| compound | space group | case | functional | remark | result |
|---|---|---|---|---|---|
| NiSi2 (nickel disilicide) | Fm-3m | Si randomly substituted for Ni, 17% of Ni sites, equivalent to 5.8 per 100 total lattice sites | PBEsol | a cell changed shape, which a film might not allow | d_min(Ni–Ni) 3.69 Å; minimum Ni–Si nearest-neighbor distance 2.28 Å; d_min(Si–Si) 2.39 Å |
| C–Zr pair (neutral atoms, isolated) | - | lowest state found, impact parameter b = 0, vs. Ecm | scalar-relativistic r²SCAN | not checked against measurements; r2SCAN's free Zr atom has a configuration that isn't the lowest in CCSD(T) | distance of closest approach r0 at E = 1 eV 1.334 Å; distance of closest approach r0 at E = 3 eV 1.288 Å; distance of closest approach r0 at E = 10 eV 1.181 Å; distance of closest approach r0 at E = 30 eV 1.026 Å; distance of closest approach r0 at E = 100 eV 0.813 Å; distance of closest approach r0 at E = 300 eV 0.604 Å |
| wurtzite-type AlN with boron substituted on 8.33% of the cation sites | - | (0001) film, -1% biaxial strain, Al44B4N48 SQS cell, homogeneous polarization switching via the h-BN-like structure | r²SCAN+rVV10 | not checked against measurements | energy barrier to polarisation reversal, ΔEb 462.1 meV per formula unit; energy difference between the reversed and initial states at fixed dopant positions 0.0 meV per formula unit |
| α-quartz SiO2 | P3221 | As on Si's site next to F on O's site, charge -1, spin 1/2, about C1 symmetry, nucleus: O with 1 Si at 1.58 Å and 1 As at 1.90 Å, part of the defect, 1.9 Å from the atom with the most spin | r²SCAN on HSE06 geometries | this charge is never the stable one; in a test radical the isotropic part was over 25% off the all-electron value | ¹⁷O isotropic hyperfine coupling constant -32.4 MHz; ¹⁷O axial hyperfine parameter b with A∥ = a + 2b -12.7 MHz |